DFT results

Crystal	System	Functional	Remark	Result
CH₃C(O)CHC(CH₂)O* → CH₂C(O)CHC(CH₂)O* + H* on Ru(101̄5)	-	harmonic transition-state theory on r2SCAN+rVV10//rev-vdW-DF2	the same calculation in rev-vdW-DF2 missed its lab check on barriers	decadic logarithm of the forward rate coefficient in s⁻¹ at 200 °C 11.3; decadic logarithm of the forward rate coefficient in s⁻¹ at 300 °C 11.5; decadic logarithm of the forward rate coefficient in s⁻¹ at 400 °C 11.6; log10 of the site-normalized backward rate constant in s⁻¹ at unit coverages, 300 °C 4.6
dissociation of Mo(C₆H₆)₂* into Mo(C₆H₆)* and C₆H₆* on the Mo(110) surface precovered with C₆H₆ at 1.1 nm⁻²	simulation cell of 1.75 nm² in the surface plane	harmonic transition-state theory on optB88-vdW//rev-vdW-DF2	the same calculation in rev-vdW-DF2 missed its lab check on clean surfaces' barriers; the barrier may be too high, as the path starts above the reactants' lowest state; a lower path, on which other bonds change too, may exist; the path may rise further; only an estimate, as no saddle converged; may be too fast, as any rise to the separated fragments isn't counted	decadic logarithm of the forward rate coefficient in s⁻¹ at 200 °C -3.9; decadic logarithm of the forward rate coefficient in s⁻¹ at 300 °C -1.1; decadic logarithm of the forward rate coefficient in s⁻¹ at 400 °C 0.8